First-principles data

A Ga atom (neighbours O at 1.82, 1.87, 1.88 and 1.88 Å; nearest metal Ga at 2.87 Å; 3.72 Å from the defect) at interstitial H (charge +1; as a hydroxyl; nearest metals In at 2.5 Å, In at 2.7 Å, Ga at 3.0 Å, In at 3.2 Å and In at 3.3 Å) in amorphous 1:4:1 indium-gallium-zinc oxide was studied in DFT (r2SCAN) (remark: such values missed their lab check; a learned potential made the glass; the sign means little, as η is near 1), where its C_Q (e²qQ/h) of ⁷¹Ga equals -10.4 MHz and its quadrupolar asymmetry parameter ηQ equals 0.97.
Within PBE0-D3(BJ), the gas-phase reaction Ni(EtCp)2 + NH3 → Ni(EtCp)(NH2) + EtCpH is found to have an imaginary frequency of the transition state (absolute value) of 524 1/cm, a N-H distance of the breaking bond at the TS of 1.600 Å, a Ni-C distance of the breaking bond at the TS of 3.300 Å, a r‡(C···H), forming of 1.221 Å and a r‡(Ni···N), forming of 1.908 Å.
Si-site In impurity at the 90-degree Shockley partial dislocation in Si (space group Fd-3m, #227) (Burgers vector 1/6⟨112⟩, line along ⟨110⟩, glide plane (111), core structure: glide set, with the double-period reconstruction, one defect per 15.4 Å of line) was studied in HSE06 on r2SCAN geometries (remark: the same calculation in r2SCAN missed its lab check), where its defect–dislocation interaction energy at defect charge q = -1, with attraction counted as positive equals 0.77 eV and its defect–dislocation interaction energy at defect charge q = 0, with attraction counted as positive equals 0.76 eV.
Mo-substituted β-Ga2O3 (C2/m, Mo on Ga sites, Mo/(Mo+Ga) = 4.17 at.%, 1.6×10²¹ cm⁻³) (ordered array of neutral impurities, 6 nearest-neighbor O, pure host's r2SCAN lattice, spin-orbit coupling neglected) was studied in DFT (r2SCAN) (remark: not checked against measurements), where its doped-to-undoped conduction band velocity ratio at the filling level for one electron per dopant, corrected for supercell band folding equals 0.98, its unfolded CB spectral weight at EF assuming 1 e⁻ per dopant equals 97 %, its relative Mo weight in conduction-band states at the one-electron-per-dopant filling level equals 0.7 % and its projected weight of the undoped conduction band on the atom to be replaced, at the level one electron per dopant would reach equals 2.0 %.
the gas-phase electron-impact dissociative ionization BF + e⁻ → F⁺ + B + 2e⁻ was studied in PBE0-D3(BJ)//ωB97X-D3(BJ) (remark: not checked against measurements), where its 0 K thermochemical limit for the reaction equals 25.10 eV.
Within transition-state theory on optB88-vdW//r2SCAN+rVV10 (no better than guessing on published processes), the initial uptake of (ethylcyclopentadienyl)(pyrrolyl)ruthenium with no inhibitor on Ru(0001) (bare) vs. β-Si3N4(0001) (OH: 6.0 nm⁻², NH: 6.0 nm⁻²) (precursor pressure of 10 Pa) (remark: r2SCAN+rVV10 missed its lab check on sticking probabilities; first steps on ideal surfaces, not a film's selectivity; the slab has a lower form; this approach missed its lab check on selectivity; uptake on Ru(0001) may be too high) is found to have a log₁₀(r(Ru(0001))/r(hydroxylated Si3N4)), T = 150 °C of 8.2, a log₁₀(r(Ru(0001))/r(hydroxylated Si3N4)), T = 250 °C of 6.6 and a log₁₀(r(Ru(0001))/r(hydroxylated Si3N4)), T = 350 °C of 5.7.
Within hybrid DFT (HSE06), silicon substituting for zinc together with added hydrogen near the amorphous Al2O3/amorphous InGaZn4O7 interface (2.6 Å from interface 1 on the amorphous InGaZn4O7 side) (remark: one site in one model; the glass itself may hold the carrier; includes a wider rearrangement of the stack; this method missed its lab check) is found to have a Fermi level above the amorphous InGaZn4O7 VBM at which charge states +3 and +1 have equal formation energy of 2.38 eV.
Al0.67Sc0.33N (wurtzite), La content 16.7% of cation sites (stress-free, single Al24Sc16La8N48 special quasirandom structure, collective polarization reversal through the hexagonal-BN-like intermediate) was studied in DFT (PBEsol) (remark: the same calculation in r2SCAN+rVV10 missed its lab check; real films switch at far lower fields), where its forward intrinsic coercive field (maximum-slope estimate from the switching path) equals 19.6 MV/cm and its intrinsic coercive field from max. dE/dP along the path, backward switching equals 21.4 MV/cm.
Within DFT (PBEsol), TiO2:Lu (rutile, 2 Lu_Ti + 1 V_O in 12 f.u.) (most stable configuration found, fully relaxed, Pm symmetry, ideal rutile axes, a ≤ b) (remark: not checked against measurements; the rutile cell can't hold a distortion that may lower it; the cell is polar, so this may be a frozen ferroelectric's response; undoped rutile TiO2 comes out much too soft; includes local shifts around the defects) is found to have an ionic polarization calculated from formal charges of 8.7 μC/cm2.
Within RPBE//rev-vdW-DF2, the reaction 16/3 RuAl(s) + [RuCl2(CO)3]2(g) → 2 Al2O3(s) + 4/3 AlCl3(s) + 22/3 Ru(s) + 6 C(s) (remark: this method missed its lab check, putting depositions too far uphill) is found to have an electronic energy of reaction of -14.06 eV, a ΔG at 200 °C with each gas at 1 bar of -11.54 eV, a ΔG at 300 °C with each gas at 1 bar of -11.04 eV and a ΔG at 400 °C with each gas at 1 bar of -10.51 eV.
Within TASK, Pd2CaP2 (space group I4/mmm, #139) (remark: not checked against measurements) is found to have a ρλ along the a axis at constant λ of 16.3 ×10⁻¹⁶ Ω m², a ρ₀λ product along c (constant mean free path approximation) of 9.69 ×10⁻¹⁶ Ω m² and a product of bulk resistivity and electron mean free path, averaged over current directions, with constant mean free path of 13.3 ×10⁻¹⁶ Ω m².
wurtzite GaN alloyed with Ca and Zr at 8.33% and 8.33% of the cation sites, respectively (zero stress, one Ga40Ca4Zr4N48 special quasirandom structure (SQS)) was studied in r2SCAN+rVV10, where its effective number of nearest neighbors of Ga equals 3.9, its average bond distance of Ga to its bonded neighbors equals 1.954 Å, its effective number of nearest neighbors of Ca equals 4.0, its average bond distance of Ca to its bonded neighbors equals 2.266 Å, its effective number of nearest neighbors of Zr equals 4.1 and its average bond distance of Zr to its bonded neighbors equals 2.075 Å.